As measured, BaO (Fm-3m) has an electron affinity of 1.3 eV.
Task: estimate the DFT-HSE06 result for a (10-10) slab of barium oxide (P6_3/mmc) (11.7 Å thick).
Answer: E_vac − E_CBM 0.86 eV

Task: estimate the revTPSS result for a 2D slab of PoHgSe2 (C2/m) (layer number N = 1).
Answer: E_vac − E_CBM 3.77 eV

Task: estimate the DFT-HSE06 result for the (010) surface of BaScAuS3 (P21/m) (7.8 Å film).
Answer: E_vac − E_CBM 2.93 eV

Task: estimate the r2SCAN+D3(BJ) result for a 2D slab of ordered Hf0.8Zr0.2S0.8Se1.2 (Cm) (layer number N = 1).
Answer: E_vac − E_CBM 5.06 eV

Task: estimate the DFT (LDA) result for a 2D slab of HfTeHI (R3m) (2L) (remark: doubtful).
Answer: E_vac − E_CBM 2.61 eV

Q: What does DFT-PBEsol give for the v_Sn^0 defect in a sheet of PtSnO4 (36-atom host supercell) (remark: doubtful)?
A: The E_vac − E_CBM is 7.28 eV.

Q: What does DFT-PBEsol give for a (11-20) slab of CoAuS2 (R-3m) (10.0 Å thick)?
A: The E_vac − E_CBM is 5.34 eV.

Task: estimate the DFT (LDA) result for a 2D slab of thallium oxychloride (Pmmn) (2L).
Answer: E_vac − E_CBM 6.64 eV

Task: estimate the DFT-HSE06 result for a (100) slab of Ra2GeO4 (I4/mmm) (10.1 Å thick).
Answer: E_vac − E_CBM 1.83 eV

Q: What does HISS give for a 2D slab of SnHf3S8 (P2/m) (2L)?
A: The E_vac − E_CBM is 5.53 eV.

Q: What does HSE06+D3(BJ) give for a sheet of PdCuBr6 (C2/m) (1 layer)?
A: The E_vac − E_CBM is 5.76 eV.

Q: What does DFT-r2SCAN give for a (11-20) slab of ordered Cs0.5K0.5CdSb (P-3m1) (9.6 Å thick)?
A: The E_vac − E_CBM is 2.65 eV.